compound & symmetry & case & functional & remark & surface energy σ [J/m^2] \\
\hline
Ga3AlAs4 & Cm & (010) face, 6.1 Å film & SCAN & doubtful: it includes the strain energy of another functional's geometry & 0.71 \\
CsCl-type rubidium bromide & Pm-3m & (110) face, 14.4 Å film & LDA & - & 0.24 \\
AuCd-type MoPt & - & (001) face, 14.7 Å film & EAM (force field) & - & 2.07 \\
Mg4CdSe5 & R3m & (11-20) face, 4.3 Å film & PET-MAD-S 1.6 (machine-learned potential) & - & 0.43 \\
Fe5Ni2 & C2/m & (100) face, 12.2 Å film & PBEsol & - & 2.70 \\
Mg2Zn2S3Se & P3m1 & (11-20) surface, 3.9 Å film & PBEsol & - & 0.44 \\
AlGaN2 & R-3m & (10-10) face, 5.1 Å film & PET-OMAD-S+D3(BJ) (machine-learned potential) & - & 3.02 \\
scheelite lanthanum niobate & - & (001) face, 5.7 Å film & PBE & doubtful: it includes the strain energy of another functional's geometry & 0.56 \\